Computed values

| compound | space group | theory | atomic volume [Å^3/atom] |
|---|---|---|---|
| La<sub>2</sub>AgIn<sub>3</sub> | Cm, no. 8 | SevenNet-l3i5 (machine-learned potential) | 28 |